We ran optB88-vdW//r2SCAN+rVV10 on the reaction OH* + aniline → NHPh* + H2O on alpha-cristobalite SiO2(101) with 4.9 surface hydroxyls per nm² present as single silanols (cell footprint 1.63 nm²) (remark: r2SCAN+rVV10 missed its lab check on barriers) and found that its transition-state energy relative to the adsorbed state is 1.70 eV and its transition-state energy relative to the separated reactants is 0.76 eV.

We ran HSE06-D3(BJ)//r2SCAN+rVV10 on the etch step (*Si)2(*SiH)SiH + NH3(g) → (*Si)2SiH(NH2) + *SiH2 (NH3 breaking the Si-Si dimer bond) on Si(100)-(2×1), with one H on each dimer atom (1.18 nm² cell) (remark: r2SCAN+rVV10 missed its lab check on barriers) and found that its intrinsic barrier from the adsorbed state is 0.92 eV, its transition-state energy relative to the separated reactants is 0.70 eV, its barrier height for the reverse reaction is 1.01 eV and its overall activation energy, taken as the largest climb from any state to a later one is 0.92 eV.

We ran HSE06-D3(BJ)//r2SCAN+rVV10 on the etch step (*GeH)(*Si)2SiF + HF(g) → (*GeH)(*Si)SiF2 + *SiH (HF breaking the Si-Si back bond) on dimerized Si0.5Ge0.5(100)-(2×1) with all dimer atoms singly capped by hydrogen (1.22 nm² surface cell, reaction at Si breaking its 2.36 Å bond, initial-state bond distances 1.62 Å (F), 2.35 Å (Si), 2.36 Å (Si) and 2.46 Å (Ge)) (remark: r2SCAN+rVV10 missed its lab check on barriers; one random arrangement of the alloy) and found that its ΔE‡ relative to the adsorbed reactants is 1.71 eV, its transition-state energy relative to the separated reactants is 1.37 eV and its backward barrier is 2.12 eV.

We ran HSE06-D3(BJ)//r2SCAN+rVV10 on the reaction N-H* + AlMe3 → N-AlMe2* + CH4 (AlMe3 = trimethylaluminium) on amorphous Si3N4 with 4.3 NH2 and 4.3 NH per nm² (1.16 nm² cell) (remark: r2SCAN+rVV10 missed its lab check on barriers; its edge-sharing tetrahedra may be unusually reactive; one patch of a glass that a learned potential made; the slab has a lower form) and found that its transition-state energy relative to the adsorbed state is 1.10 eV and its transition-state energy relative to the separated reactants is -0.69 eV.

We ran RPBE//r2SCAN+rVV10 on the reaction SiH2Cl* → SiHCl* + H* (decomposition of an adsorbed fragment; the group's H moves to a surface Si atom that is three or more bonds from its site, and its Si atom bonds to a surface Si atom that is two bonds from its site) at the two atoms of one dimer (Si-SiH2Cl and Si-Cl) on otherwise clean silicon (001) surface with 2×1 periodicity and a single carbon atom immediately below the reaction site (cell cross-section 2.36 nm² parallel to the surface) (remark: r2SCAN+rVV10 missed its lab check on barriers) and found that its activation barrier is 0.99 eV.

When the reaction SiH3(NSi2H6) → SiH3* + NSi2H6* on clean TiN(100) (cell footprint 1.16 nm²) is calculated with rev-vdW-DF2//r2SCAN+rVV10 (remark: r2SCAN+rVV10 missed its lab check on barriers; from a constrained structure, not a true saddle), the transition-state energy relative to the adsorbed state is 0.03 eV and the transition-state energy relative to the separated reactants is -1.52 eV.

We ran r2SCAN+rVV10 on the reaction O-H* + WF6 → O-WF5* + HF (first ligand exchange) on amorphous InGaZnO4 with 6.9×10¹⁴ OH/cm² (cell cross-section 1.16 nm² parallel to the surface) (remark: this method missed its lab check on barriers; a lower path may exist; one patch of a glass that a learned potential made; other bonds change too) and found that its forward reaction barrier from the adsorbed state is 0.42 eV, its transition-state energy relative to the separated reactants is -1.40 eV, its backward barrier from the adsorbed products is 0.31 eV and its E_a,overall incl. desorption (largest energy increase from any state to a later one) is 0.98 eV.

We ran rev-vdW-DF2//r2SCAN+rVV10 on the reaction OctPO3H2 → C8H18O3P* + H* (by C-H scission; OctPO3H2 = octylphosphonic acid) on bare tungsten(110) (cell footprint 1.48 nm²) (remark: r2SCAN+rVV10 missed its lab check on barriers; crowded by its periodic images) and found that its transition-state energy relative to the adsorbed state is 0.78 eV and its transition-state energy relative to the separated reactants is -1.35 eV.

We ran optB88-vdW//r2SCAN+rVV10 on the reaction Mo(C6H6)2 → C12H11Mo* + H* (by C-H scission) at a full inhibitor layer of (dimethylamino)trimethylsilane (bound by SiMe3(NMe2) → SiC5H14N* + ½ H2; 2.0 per nm²), less one molecule per cell, on bare Mo(110) (1.54 nm² cell) (remark: not checked against measurements) and found that its transition-state energy relative to the adsorbed state is 0.15 eV.